Co (P63/mmc), S trapped at a vacancy, ferromagnetic, S next to 12 Co / RPBE (remark: not checked against measurements) / interstitial S–vacancy binding energy without zero-point correction (positive = attractive): 3.46 eV / E$_{b}$ of interstitial S to the vacancy (with ZPE, E$_{b}$ > 0 for attraction): 3.52 eV
nickel silicide Ni$_{2}$Si (#62), S at a vacancy trap on the Si sublattice, S in 9-fold Ni coordination / r²SCAN+rVV10 on rescaled r²SCAN geometries (remark: not checked against measurements; the small cell strains the interstitial, raising its energy) / interstitial S–vacancy binding energy without zero-point correction (positive = attractive): 4.80 eV / S–vacancy binding energy (relative to interstitial S, positive for attraction, with r2SCAN ZPE correction): 4.82 eV